Calculated properties

crystal & symmetry & case & theory & remark & base-10 logarithm of the permeability in atoms per meter per second at 100 °C & base-10 logarithm of the permeability in atoms per meter per second at 400 °C & base-10 logarithm of the permeability in atoms per meter per second at 800 °C \\
\hline
TiC & Fm-3m & S migration by the interstitial mechanism, at rest S takes a site of C and pushes that atom out, under 1 bar each of H2S and H2, as if the solution stayed dilute and no compound formed & PBEsol + harmonic transition-state theory on rescaled r2SCAN geometries and vibrations & not checked against measurements; the lowest interstitial has a host atom off its site, which may take a high barrier to reach; in the undisturbed crystal it would dissolve less, bind to vacancies much more strongly and perhaps move faster; a lower path may have been missed; reaching this path from the most stable site may cost more & -96.4 & -44.6 & -20.5 \\